compound  system  method  remark  result
the reaction Ru(acac)3* → Ru(CH3C(O)CHC(CH2)O)(acac)2* + H* on Ru(10-15) precovered with 10.6 B per nm²  1.69 nm² cell, acac: acetylacetonate  harmonic transition-state theory on rev-vdW-DF2  this method missed its lab check on clean surfaces' barriers; the surface itself rearranges; the program warned about an electronic state; the search may have missed a lower arrangement of the layer; may be too fast, as any rise to the separated fragments isn't counted  log10 k_fwd (s⁻¹) at 200 °C 9.2; log10 k_fwd (s⁻¹) at 300 °C 9.9; log10 k_fwd (s⁻¹) at 400 °C 10.4
HCOOH(ads) → HCOO(ads) + H(ads) on Rh(211) at a CO precoverage of 9.4 nm⁻²  supercell area of 1.07 nm²  harmonic transition-state theory on r²SCAN+rVV10//rev-vdW-DF2  the same calculation in rev-vdW-DF2 missed its lab check on clean surfaces' barriers; the slab's lower magnetic state isn't used  log10 k_fwd (s⁻¹) at 200 °C 1.4; log10 k_fwd (s⁻¹) at 300 °C 3.2; log10 k_fwd (s⁻¹) at 400 °C 4.5; log10 of the site-normalized backward rate constant in s⁻¹ at unit coverages, 300 °C 3.6; log₁₀ of the reaction probability per gas-surface collision at 300 °C, without blocking by the layer -5.0
the reaction CCH2CHCCCHCHC* + O* → CCHCHCCCHCHC* + OH* on Ir(100)  -  harmonic transition-state theory on optB88-vdW//rev-vdW-DF2  the same calculation in rev-vdW-DF2 missed its lab check on barriers; a much lower path may exist  log₁₀(k_1/s⁻¹), forward step, per site with θ = 1 for each adsorbed reactant, T = 200 °C 1.2; log₁₀(k_1/s⁻¹), forward step, per site with θ = 1 for each adsorbed reactant, T = 300 °C 3.4; log₁₀(k_1/s⁻¹), forward step, per site with θ = 1 for each adsorbed reactant, T = 400 °C 4.9; log10 of the site-normalized backward rate constant in s⁻¹ at unit coverages, 300 °C 1.8
Al(CH3)3(a) → Al(CH3)2(a) + CH3(a) on Al-terminated RuAl(100) with 11.2 adsorbed CO per nm²  supercell area of 1.07 nm²  harmonic transition-state theory on r²SCAN+rVV10//rev-vdW-DF2  the same calculation in rev-vdW-DF2 missed its lab check on clean surfaces' barriers; it may split as it lands; the surface itself rearranges; the layer rearranges into a higher form than its reference, and a lower one may exist; the path may rise further; only an estimate, as no saddle converged  log10 k_fwd (s⁻¹) at 200 °C -32.5; log10 k_fwd (s⁻¹) at 300 °C -25.4; log10 k_fwd (s⁻¹) at 400 °C -20.4